Simulation summary

| Formula | System | Functional | Remark | ¹⁷O quadrupole coupling constant (C_Q) [MHz] |
|---|---|---|---|---|
| low-density a-InGaZnO4 (ρ = 5.53 g/cm³) | O atom (bonded to 1 In and 2 Ga; 2.70 Å from the defect) at interstitial H (charge -1; as a hydroxyl; nearest metals Ga at 2.4 Å, In at 2.6 Å, In at 2.8 Å, Ga at 2.8 Å and In at 2.8 Å) | HSE06 on r2SCAN geometries | such values missed their lab check; a learned potential made the glass; the structure isn't a minimum in HSE06; metals trap two of the electrons, and in HSE06 such forms are almost never as stable as charge +1; includes a lasting rearrangement of the glass | 5.94 |